Calculated properties

compound, symmetry, theory, result
rhombohedral Li4Sc3PuSe8, "R-3m, no. 166", r²SCAN, nearest neighbours (Li–Se) 2.71 Å; nearest neighbours (Sc–Se) 2.73 Å; nearest neighbours (Pu–Se) 2.86 Å
monoclinic La6IrBr11, "C2/m, no. 12", r²SCAN+rVV10, nearest neighbours (La–Ir) 2.58 Å; nearest neighbours (La–Br) 3.02 Å
C4H8N16O2, P-1, r²SCAN+rVV10, nearest neighbours (H–N) 1.02 Å; nearest neighbours (C–H) 1.08 Å; nearest neighbours (N–N) 1.28 Å; nearest neighbours (O–N) 1.28 Å; nearest neighbours (C–N) 1.31 Å
rhombohedral Sr3Pt7Sn2, "R-3m, no. 166", r²SCAN, nearest neighbours (Pt–Sn) 2.67 Å; nearest neighbours (Pt–Pt) 2.76 Å; nearest neighbours (Sr–Pt) 3.26 Å; nearest neighbours (Sr–Sn) 3.31 Å
monoclinic CsRbSiSeS2, "C2/m, no. 12", r²SCAN+rVV10, nearest neighbours (Si–S) 2.07 Å; nearest neighbours (Si–Se) 2.22 Å; nearest neighbours (Rb–S) 3.32 Å; nearest neighbours (Cs–S) 3.47 Å
rhombohedral CaLa3Y3Se8, "R-3m, no. 166", r²SCAN+rVV10, nearest neighbours (Y–Se) 2.87 Å; nearest neighbours (Ca–Se) 2.94 Å; nearest neighbours (La–Se) 3.02 Å
CsSrNpCl6, P-31c, r²SCAN+rVV10, nearest neighbours (Np–Cl) 2.75 Å; nearest neighbours (Sr–Cl) 2.88 Å; nearest neighbours (Cs–Cl) 3.43 Å
orthorhombic Ba5LaIn6, "Immm, no. 71", r²SCAN, nearest neighbours (In–In) 3.26 Å; nearest neighbours (La–In) 3.32 Å; nearest neighbours (Ba–In) 3.52 Å
tetragonal ordered Ba0.25Sr0.75, "P4/mmm, no. 123", r²SCAN, nearest neighbours (Ba–Sr) 4.22 Å; nearest neighbours (Sr–Sr) 4.22 Å
hexagonal ordered Cs2.5Li0.5Sb, "P63/mmc, no. 194", r²SCAN+rVV10, nearest neighbours (Li–Sb) 2.62 Å; nearest neighbours (Cs–Li) 3.78 Å; nearest neighbours (Cs–Sb) 3.79 Å
cubic Y7S8, "Fm-3m, no. 225", r²SCAN, nearest neighbours (Y–S) 2.75 Å
tetragonal Pd5CuP, "P4/mmm, no. 123", r²SCAN, nearest neighbours (Pd–P) 2.40 Å; nearest neighbours (Pd–Cu) 2.75 Å
tetragonal CaPdAuSi2, "I-4m2, no. 119", r²SCAN, nearest neighbours (Si–Si) 2.34 Å; nearest neighbours (Au–Si) 2.50 Å; nearest neighbours (Pd–Si) 2.50 Å; nearest neighbours (Ca–Si) 3.24 Å
tetragonal Y2Cu3Ga4Al, "P-4m2, no. 115", r²SCAN, nearest neighbours (Cu–Ga) 2.35 Å; nearest neighbours (Ga–Al) 2.53 Å; nearest neighbours (Y–Ga) 3.09 Å
tetragonal Cu3Al, "I4/mmm, no. 139", r²SCAN, nearest neighbours (Cu–Al) 2.56 Å; nearest neighbours (Cu–Cu) 2.56 Å
tetragonal HfNb2Ge2, "P4/mbm, no. 127", r²SCAN, nearest neighbours (Ge–Ge) 2.57 Å; nearest neighbours (Nb–Ge) 2.66 Å; nearest neighbours (Hf–Ge) 2.73 Å
TiFeGe, Pnma, r²SCAN, nearest neighbours (Fe–Ge) 2.43 Å; nearest neighbours (Ti–Ge) 2.60 Å
Sc6CoNi2, Immm, r²SCAN, nearest neighbours (Ni–Ni) 2.21 Å; nearest neighbours (Sc–Ni) 2.54 Å; nearest neighbours (Sc–Co) 2.69 Å
ScNiAl4, Pmma, r²SCAN, nearest neighbours (Ni–Al) 2.30 Å; nearest neighbours (Sc–Ni) 2.79 Å
orthorhombic Na2LiGaBr4, "Imma, no. 74", r²SCAN+rVV10, nearest neighbours (Li–Br) 2.86 Å; nearest neighbours (Na–Br) 2.88 Å; nearest neighbours (Ga–Br) 3.02 Å
cubic Cs2NaYI6, "Fm-3m, no. 225", r²SCAN+rVV10, nearest neighbours (Y–I) 2.99 Å; nearest neighbours (Na–I) 3.06 Å; nearest neighbours (Cs–I) 4.28 Å
monoclinic NaIn2MoF8, "C2/m, no. 12", r²SCAN+U, nearest neighbours (Mo–F) 2.05 Å; nearest neighbours (In–F) 2.11 Å; nearest neighbours (Na–F) 2.26 Å
monoclinic CsCuFe2Br8, "C2/m, no. 12", r²SCAN+U+rVV10, nearest neighbours (Fe–Br) 2.36 Å; nearest neighbours (Cu–Br) 2.52 Å; nearest neighbours (Cs–Br) 3.61 Å
monoclinic Hf2Rh2BiAs, "Pm, no. 6", r²SCAN, nearest neighbours (Hf–Rh) 2.56 Å; nearest neighbours (Rh–As) 2.60 Å; nearest neighbours (Rh–Bi) 2.70 Å
BaGa2Sn2, I4/mmm, r²SCAN, nearest neighbours (Ga–Ga) 2.54 Å; nearest neighbours (Ga–Sn) 2.87 Å; nearest neighbours (Ba–Sn) 3.65 Å
monoclinic Pb2U3S8, "C2/m, no. 12", r²SCAN+rVV10, nearest neighbours (U–S) 2.64 Å; nearest neighbours (Pb–S) 2.94 Å
Ba2CdS2I2, I4/mmm, r²SCAN+rVV10, nearest neighbours (Cd–S) 2.55 Å; nearest neighbours (Ba–S) 3.24 Å; nearest neighbours (Cd–I) 3.26 Å
monoclinic YAg2ScS4, "P2/m, no. 10", r²SCAN, nearest neighbours (Sc–S) 2.61 Å; nearest neighbours (Y–S) 2.72 Å; nearest neighbours (Ag–S) 2.73 Å
tetragonal Sr2ZnSbO6, "I4/m, no. 87", r²SCAN, nearest neighbours (Sb–O) 1.97 Å; nearest neighbours (Zn–O) 2.04 Å; nearest neighbours (Sr–O) 2.63 Å
cubic PtAg3, "Pm-3m, no. 221", r²SCAN, nearest neighbours (Pt–Ag) 2.86 Å
tetragonal TiFeCo2, "P4/mmm, no. 123", r²SCAN, nearest neighbours (Fe–Co) 2.52 Å; nearest neighbours (Ti–Co) 2.52 Å
tetragonal BaZn2AlGe, "I4mm, no. 107", r²SCAN, nearest neighbours (Al–Ge) 2.63 Å; nearest neighbours (Zn–Al) 2.64 Å; nearest neighbours (Ba–Ge) 3.43 Å